Formula	Symmetry	Functional	Unit-cell edge length a [Å]	b lattice parameter [Å]	Cell length c [Å]	Crystal density [g/cc]	Average nearest-neighbor distance ⟨d_NN⟩ [Å]	Lattice angle β of the conventional cell [deg]
monoclinic MgBe₃Ge₄P₈	C2, monoclinic	DFT-HSE06	7.474	10.57	7.483	3.312	2.228	90.07